Computed values

* SSe3W2 (#12), 2D sheet, 2-layer: PBE+D3(BJ) calculated band gap 1.31 eV
* As2Ba3P3Pd6Sb (#8): PET-OMAD-S (machine-learned potential) formation energy -0.77 eV/atom